DFT results

[PBEsol ΔSCF on r2SCAN+rVV10 geometries] hydroxyl-covered (0001) face of alpha-Al₂O₃ bearing 15.3 bridged OH groups per square nanometre, Al atom (bonded to 3 H and N, and to O of the surface) of intact adsorbed AlH3(NEtMe2), coverage 0.73 per nm² (remark: not checked against measurements): core-level Al 2p3/2 binding-energy shift (relative to Al bonded to 3 H and N in gaseous AlH3(NEtMe2)) = -1.09 eV